With r²SCAN, we obtain for BaMgNiGa2 (P4/mmm) a per-atom electron population of the occupied Ga(4p) states of 2.6 and a centre of gravity of the occupied Ga 4p states with respect to the Fermi energy of -2.49 eV.